Calculated properties

## N2H4* + Br* -> NH2NH* + HBr* on Mo (111)
r²SCAN+rVV10//rev-vdW-DF2 results
remark: not checked against measurements
ΔE_rxn (species adsorbed separately): 1.51 eV

## Mo segregated at the Σ5 (310)[001] symmetric tilt grain boundary in fcc Cu, one solute atom per 0.81 nm²
DFT (r2SCAN) results
remark: not checked against measurements
E_seg^FS (substitutional site in bulk Cu → most stable site on either fracture surface, negative = bound): -0.39 eV

## amorphous SiO2 with 4.1 OH/nm², reaction O-H* + Hf(NEtMe)4 → O-Hf(NEtMe)3* + HNEtMe (first ligand exchange), 1.45 nm² cell
HSE06-D3(BJ)//r²SCAN+rVV10 results
remark: not checked against measurements; one patch of a glass that a learned potential made
adsorption energy before reaction, E(adsorbed) − E(separated): -1.48 eV
ΔE_rxn from the separated reactants to the separated products: -2.18 eV
reaction energy to the adsorbed product state, referenced to the separated reactants, before desorption: -2.40 eV
desorption energy E_des (gaseous product): 0.21 eV

## TiO2 in the rutile structure with Y on 1 of the Ti sites and H on 1 of the interstitial sites in 8 formula units, lowest arrangement found, stress-free, space group P1, the ideal rutile cell's axes a ≤ b
DFT (PBEsol) results
remark: not checked against measurements
a-axis length: 4.646 Å
lattice parameter b: 4.772 Å
unit cell parameter c: 3.015 Å
V/Z: 33.36 Å³
greatest deviation of any interaxial angle from 90°: 3.4 degrees

## WO(CH3)Cl3* → WOCl3* + CH3* on W(110)
harmonic transition-state theory on rev-vdW-DF2 results
remark: this method missed its lab check on barriers; no saddle, as the path falls straight to the products; further bonds break past the saddle
log10(kf/s⁻¹) at 200 °C: 12.0
log10(kf/s⁻¹) at 300 °C: 12.3
log10(kf/s⁻¹) at 400 °C: 12.4
log10 kb (s⁻¹ per site, unit coverages) at 300 °C: 2.0

## the gas-phase dissociative ionization e⁻ + Si(OMe)3(OPh) → Si(OMe)3⁺ + OPh + 2 e⁻
B2GP-PLYP-D3(BJ)//ωB97X-D3(BJ) results
remark: not checked against measurements; spin-contaminated
thermodynamic threshold (T = 0 K): 10.72 eV

## costibite (CoSbS), r2SCAN structure, axes a < b < c
DFT (PBEsol) results
remark: it has a gap, or nearly one, in some functional, so may be no metal
product of bulk resistivity and electron mean free path for current along a, with constant mean free path: 73.0 ×10⁻¹⁶ Ω m²
b-axis ρ₀λ figure of merit in the constant-mean-free-path approximation: 129 ×10⁻¹⁶ Ω m²
ρλ along the c axis at constant λ: 85.2 ×10⁻¹⁶ Ω m²
ρ0λ from the directionally averaged conductivity in the constant-mean-free-path approximation: 90.5 ×10⁻¹⁶ Ω m²

## δ′-NbN (space group P63/mmc), r2SCAN structure
HSE06 + Boltzmann transport with a constant mean free path results
remark: the same calculation in r2SCAN missed its lab check
Hall carrier density at 295 K from the absolute value of the average Hall coefficient: 0.897 ×10²² cm⁻³
295 K Hall mobility per nm of MFP: 2.32 cm²/Vs

## bixbyite In2O3, O_i-Ti_In pair, charge 0, spin 1/2, on the In site with 6 O at a mean 2.19 Å, about C1 symmetry
PBEsol on HSE06 geometries results
remark: this charge is never the stable one
combined contribution of all indium atoms to the net spin magnetisation: 0.00 electrons
combined contribution of all oxygen atoms to the net spin magnetisation: 1.04 electrons
combined contribution of all titanium atoms to the net spin magnetisation: -0.04 electrons

## Y3Ge5 (space group Fdd2), r2SCAN structure, axes a < c < b
r²SCAN + Boltzmann transport with a constant mean free path results
remark: this method missed its lab check; the bands' parts of the mean Hall coefficient nearly cancel, so unequal scattering could change even its sign; so anisotropic that a polycrystal's value can lie far from the mean
Hall carrier density at 295 K from the absolute value of the average Hall coefficient: 1.19 ×10²² cm⁻³
295 K Hall mobility per nm of MFP: 1.66 cm²/Vs

## amorphous indium gallium zinc oxide with an atomic ratio of In:Ga:Zn = 1:3:6, Ga atom (bonded to 4 O; 3.88 Å from the defect) at interstitial H (charge -1; as H on metal; nearest metals Zn at 1.6 Å, Zn at 1.7 Å, Zn at 2.7 Å, Zn at 3.0 Å and Zn at 3.0 Å)
HSE06 on r²SCAN geometries results
remark: such values missed their lab check; a learned potential made the glass; usually not the lowest form at this charge
⁷¹Ga quadrupolar coupling constant C_Q: 23.1 MHz

## Si(110), with one H on each top Si atom, band of the antisymmetric Mo-O stretch of O bonded to Mo (one mode per cell) at the reacting site after the step Si-H* + MoO2Cl2 → Si-MoO2Cl* + HCl, 1.3 nm² cell
r²SCAN+rVV10 results
remark: not checked against measurements; this method's intensities are noisy on Si and Ge, and weak ones by twofold or more; the product may have lower forms
IIR per cell (E ⊥ surface): 2.9 km/mol

## amorphous Ga2O3 (a-Ga2O3), Ga atom (bonded to 4 O at 1.81 to 1.86 Å) (the lower in coupling of 2 such), defect-free, quenched sample 4
r²SCAN with semicore states results
remark: such values missed their lab check; a learned potential made the glass
⁷¹Ga quadrupolar coupling constant C_Q: 8.1 MHz

## zirconium-doped HfO2 in the polar Pca2_1 phase, Zr on 25% of cation sites, stress-free, one quasi-random Hf24Zr8O64 cell
DFT (LDA) results
direction-averaged clamped-strain static permittivity: 21.9
static k value along the long a-axis at fixed strain: 19.5
static dielectric constant along b at fixed strain: 24.3
static k value along the polar c axis at fixed strain: 21.9

## amorphous indium gallium zinc oxide with an atomic ratio of In:Ga:Zn = 2:1:2, metal with a share of the trapped electrons at interstitial H (charge -1; with two electrons trapped on metals)
LAK ΔSCF on r²SCAN geometries results
remark: not checked against measurements; a learned potential made the glass; without the cell's charged background, about 0.2 eV higher per unit of positive charge; some sites may ionize in a larger cell; most sites include a lasting rearrangement of the glass; most sites are probably less stable than at charge +1
mean Zn 2p core-level binding-energy shift over 9 Zn sites (relative to the Zn mean in the defect-free film): -0.14 eV
minimum Zn 2p core-level binding-energy shift over 9 Zn sites (relative to the Zn mean in the defect-free film): -0.86 eV
Eb(Zn 2p, highest of 9 Zn sites) − Eb(Zn 2p, defect-free film mean): 0.24 eV

## Ag substituting for Ru at the Σ5 (310)[001] symmetric tilt grain boundary in RuAl with the CsCl structure, substituting on the most compressed Ru site, one solute atom per 0.84 nm²
DFT (r2SCAN) results
remark: not checked against measurements
segregation energy relative to a substitutional site in bulk RuAl (negative = favorable segregation): 0.97 eV